First-principles data

Within PBEsol, trigonal Pd2 Si1 [P31m] is found to have a near-Fermi-level density of states (DOS, window half-width ≈ 0.4 eV) of 0.224 states/eV per atom.
Mn substituting for Cu (site 3 of 3) in Pt6Cu5Al [C2/m] (1 in 15) was studied in r²SCAN, where its lattice parameter a equals 3.951 Å, its length of lattice vector b equals 11.83 Å, its cell parameter along the c axis equals 6.990 Å, its average nearest-neighbor distance at the 12-coordinate dopant site equals 2.694 Å and its change in average atomic volume equals 0.530 %.
rhombohedral Ag1 F6 K1 [R-3m] was studied in LDA, where its E<sub>form</sub> equals -1.57 eV/atom.
Ti3Pt2PdZn2Al [Amm2] was studied in HSE06 (remark: doubtful: it includes the strain energy of another functional's geometry), where its E<sub>form</sub> equals -0.79 eV/atom.
Within HSE06, a C substitutional on N in hexagonal Br3 Fe1 H4 N1 [P6<sub>3</sub>] (1 in 4) is found to have a calculated E<sub>LUMO</sub> − E<sub>HOMO</sub> of 1.633 eV, a total magnetic moment per cell of 17 μB and a maximum site-projected spin moment of 4.093 μB.
A neutral vacancy on the W sublattice (12-fold site) in a sheet of S1 Te1 W1 (36-atom cell) was studied in PBEsol, where its electron affinity (EA) equals 4.56 eV.
Within WC, an Al substitutional on Pt in a sheet of Hf1 Pt1 S6 Sn1 (1 in 4) (remark: doubtful: it includes the strain energy of another functional's geometry) is found to have a substitution energy E<sub>sub</sub> of -0.84 eV.
An Y substitutional on Sc in cubic Au1 Sc1 [Pm-3m] (1 in 16) was studied in HSE06, where its near-Fermi-level density of states (DOS, window half-width ≈ 0.4 eV) equals 0.506 states/eV per atom.
The (100) surface of RbLi2F3 [I4/mmm] (3.9 Å film) was studied in optPBE-vdW (remark: doubtful: it includes the strain energy of another functional's geometry), where its surface energy γ equals 0.50 J/m^2.
Na substituting for Al in wurtzite AlN [P63mc] (1 in 24) was studied in r2SCAN-L (remark: doubtful: it includes the strain energy of another functional's geometry), where its substitution energy E<sub>sub</sub> equals 6.97 eV.
orthorhombic Ge2 Pt1 [Pnnm] was studied in r2SCAN+SOC, where its near-Fermi-level density of states (DOS, window half-width ≈ 0.4 eV) equals 0.367 states/eV per atom.
monoclinic Bi2 Cu3 O6 Y1 [C2/m] was studied in HSE06, where its average distance from Y to its 6 nearest neighbors equals 2.281 Å and its average distance from Bi to its 6 nearest neighbors equals 2.388 Å.